We ran DFT (LDA) on Ga$_4$AlAs$_5$ (space group Cm, monoclinic) and found that its mean electron effective mass is 0.04 m_e.
We ran DFT-PBEsol on yttrium orthoaluminate (space group R32, rhombohedral) and found that its mean electron effective mass is 0.48 m_e.